Computed values

| formula | case | functional | remark | core-level Al 2p3/2 binding energy (from the vacuum level of the adsorbate-free surface, calibrated to one measured line) [eV] |
|---|---|---|---|---|
| chlorinated α-Al2O3(0001) slab with a terminal Cl density of 5.1 nm⁻² and a bridging OH density of 5.1 nm⁻² | surface Al atom (bonded to 5 O; 4.1 Å below the adsorbate-free surface's top heavy atom) beside the adsorbed product of the step O-H* + SiH(NMe2)3 → O-SiH(NMe2)2* + HNMe2, coverage 0.73 × 10¹⁴ cm⁻² | HSE06 ΔSCF on r²SCAN+rVV10 geometries | its lab check passed, but had no case like this; its calibration, in a metal, may not carry over; the product may have lower forms | 81.44 |